manganese aluminum telluride Mn₃Al₂Te₆ (space group P3̄1c) | DFT (r2SCAN) | density ρ 5.21 g/cm^3 | ΔE vs. competing phases 162 meV/atom | cohesive energy (E_coh) 3.20 eV/atom | DOS at the Fermi level 0.22 per eV per atom
Pd1 Ru1 Sb1 Te3 (space group Pca2₁) | r2SCAN+rVV10 | density ρ 8.63 g/cm^3 | ΔE vs. competing phases 15 meV/atom | cohesive energy (E_coh) 3.96 eV/atom | DOS at the Fermi level 0.44 per eV per atom
Mg3 Mn4 O16 Sc1 Ti4 (space group P2/m) | DFT (r2SCAN) | density ρ 4.17 g/cm^3 | cohesive energy (E_coh) 6.00 eV/atom
O12 Si3 V2 Y2 (space group I4₁/acd) | r2SCAN+U+rVV10 | density ρ 4.32 g/cm^3 | ΔE vs. competing phases 30 meV/atom
As2 Hf1 O7 (space group C2) | DFT (r2SCAN) | density ρ 5.19 g/cm^3 | ΔE vs. competing phases 8 meV/atom | cohesive energy (E_coh) 5.24 eV/atom
YRhO3 (space group Pnma) | DFT (r2SCAN) | density ρ 6.99 g/cm^3 | ΔE vs. competing phases -45 meV/atom | cohesive energy (E_coh) 6.06 eV/atom
Cu2 Mg1 S2 Se2 Si1 (space group C2) | DFT (r2SCAN) | density ρ 4.13 g/cm^3 | ΔE vs. competing phases 22 meV/atom | cohesive energy (E_coh) 3.88 eV/atom
Mg4 S1 Se1 Te2 (space group I4̄2m) | r2SCAN+rVV10 | density ρ 3.38 g/cm^3 | ΔE vs. competing phases 55 meV/atom | cohesive energy (E_coh) 3.51 eV/atom